Simulation summary

When a Ga atom (neighbours O at 1.88, 1.90 and 1.90 Å; H at 1.53 Å; nearest metal Ga at 3.20 Å; 1.53 Å from the defect) at an O vacancy holding one H (charge -1; as H on metal; the missing O was bonded to 1 In, 1 Ga and 1 Zn; nearest metals In at 1.9 Å, Ga at 2.1 Å, Zn at 2.1 Å, Ga at 2.8 Å and Ga at 3.2 Å) in non-crystalline InGaZnO$_{4}$ is calculated with LAK on r²SCAN geometries (remark: such values missed their lab check; a learned potential made the glass; it may ionize in a larger cell; metals trap two of the electrons, and in HSE06 such forms are almost never as stable as charge +1), the quadrupole coupling C_Q of ⁷¹Ga is -34.4 MHz and the field-gradient asymmetry η is 0.24.
We ran PBEsol on HSE06 geometries on Ga on Si's site next to N on O's site in α-quartz SiO2 (P3221) (charge -1, spin 1/2, about C1 symmetry, nucleus: O with 2 Si at 1.60 to 1.63 Å, 2.81 Å from the atom with the most spin) and found that its isotropic ¹⁷O hyperfine coupling a is 2.16 MHz, its axial ¹⁷O hyperfine coupling b (A∥ = a + 2b) is -1.59 MHz, its quadrupole coupling eQVzz/h of ¹⁷O is -5.02 MHz and its net spin on the atom (in its Voronoi cell) is 0.008 electrons.